formula & space group & system & theory & remark & Ta-rich equilibrium activation enthalpy of diffusion via V_Ta, with its most stable site as the zero of energy [eV] & activation energy for Ta-vacancy-mediated diffusion at equilibrium under N-rich conditions, referenced to the most stable site [eV] \\
\hline
TaN & P-62m & dissolved Hf, rich limits set by the pure elements or spontaneous vacancies, ignoring other compounds & r2SCAN meta-GGA & this method missed its lab check; may not be converged with the cell's size; this route is in doubt & 6.58 & 3.88 \\